Calculated properties

## monoclinic hafnia, interstitial Au, net spin 1 μB at charge +2 and 0 μB at charge +1
r²SCAN results
remark: one charge is never the lowest (negative U); such values missed their lab check
relaxation energy (charge +2, from the geometry of charge +1): 1.55 eV
relaxation energy (charge +1, from the geometry of charge +2): 1.65 eV

## 4H-silicon carbide (P63mc, no. 186), Mg atom occupying a Si lattice site, 4H polytype, charge -2, C3v symmetry, local vibrational mode: the 3rd highest of 4, mostly of atoms other than the defect's Mg, degenerate, in a phonon gap
HSE06 at r2SCAN's lattice results
remark: its lab check passed, but had no case like this
harmonic wavenumber: 701 cm-1

## M-phase (P21/c) ZrO2 (100) film with 6 layers of metal ions and vacuum on both sides, with 1 HF taken up on each face per 28 Å² cell
HSE06 on r2SCAN+rVV10 geometries results
remark: not checked against measurements; sensitive to the arrangement of H
magnitude of the difference between its faces' vacuum levels: 0.00 eV
change in ionisation energy from the bare film (from the bulk band edge, mean of both faces): 0.50 eV

## one bismuth atom on an unsupported, defect-free monolayer of 1H-WSe2, where it lands, in a periodic sheet of 81 atoms
r2SCAN+rVV10 results
highest filled level relative to the vacuum (on the atom's side): -5.15 eV
lowest empty level relative to the vacuum (on the atom's side): -3.63 eV